- L10 CuAu, Mn_Cu center, 1 out of 16: DFT-r2SCAN lattice constant a 2.893 Å, lattice constant c 3.497 Å, mean distance from the doped site to its 12 nearest neighbours 2.778 Å, change in volume per atom 0.792 %
- Ag-Cu-Ni-Sn compound Ag3Cu2NiSn2 in P-4m2, No. 115: DFT (LDA) density of states within about 0.4 eV of the Fermi level 0.351 states/eV per atom
- Ba-Ag-In compound Ba2Ag6In in P-3m1, No. 164, (10-11) slab, 8.2 Å thick layer: MACE-MPA-0 (machine-learned potential) surface energy 0.6 J/m²
- strontium ruthenium silicide SrRuSi2, (010) film, thickness t ≈ 8 Å (ordered-cell indices), Co substitution at the outermost Ru sites: DFT-r2SCAN density of states within about 0.2 eV of the Fermi level 0.514 states/eV per atom
- sodium silver iodide Na4AgI5 in R-3m, No. 166, (11-20) slab, 8.9 Å thick layer: HSE12 (remark: doubtful: it includes the strain energy of another functional's geometry) surface energy 0.2 J/m²
- Ta-Mo-W-Al compound TaMoWAl in I4/mmm, No. 139: DFT-PBEsol density of states within about 0.4 eV of the Fermi level 0.895 states/eV per atom, shear modulus (Hill average) 62.71 GPa, Young's modulus (Hill average) 170.9 GPa, highest zone-centre vibration of the computed cell 333.0 cm⁻¹, energy of mixing from Ta2WAl and Mo2WAl in the P4/mmm structure 45.94 meV/atom, Poisson's ratio (Hill average) 0.362
- ordered CuI0.5Cl0.5 in P-4m2, No. 115: DFT-PBEsol highest zone-centre vibration of the computed cell 217.8 cm⁻¹
- Mo5Se8Te2, neutral Se vacancy (site 7 of 8) in a sheet, 30-atom cell, from the pure elements: PET-OMAD-S (machine-learned potential) defect formation energy 2.9 eV